crystal; system; functional; remark; change in the vacuum level from the unmodified surface, with potentials aligned deep in the slab [eV]
4H-SiC(000-1) with a full H monolayer on the surface C atoms, after 9.2 nm⁻² of the H have been replaced by Br; 0.98 nm² cell; r²SCAN+rVV10; "a rebuilt layer, which a real surface needn't reach; on the hexagonally stacked one of this polytype's two terraces; this method missed its lab check on level shifts"; 2.40
Ge(100)-(2×1) + 1 Cl per dimer atom + 12.5 O/nm²; 1.28 nm² cell; RPBE//r²SCAN+rVV10; "a rebuilt layer, which a real surface needn't reach; r2SCAN+rVV10 missed its lab check on level shifts"; -0.14